Simulation summary

Compound, Space group, Case, Method, Remark, Result
monoclinic MgZnSn2P4O16, C2/m, -, r2SCAN, -, hole conductivity effective mass (directional harmonic mean) 1.972 m₀
tetragonal magnesium metatitanate (MgTiO3), P4mm, -, MS2, doubtful, hole conductivity effective mass (directional harmonic mean) 1.799 m₀
rhombohedral La2PbSnO6, R3, -, PBEsol, -, hole conductivity effective mass (directional harmonic mean) 2.122 m₀; median ħω of optical transitions 6.709 eV
rhombohedral B5PAs3Sb, R3m, under biaxial strain of +0.5% in the (0001) plane, PBEsol, -, hole conductivity effective mass (directional harmonic mean) 0.288 m₀; E_strained − E_unstrained 0.726 meV per atom; average in-plane stress (σxx + σyy)/2 (tensile > 0) 1.706 GPa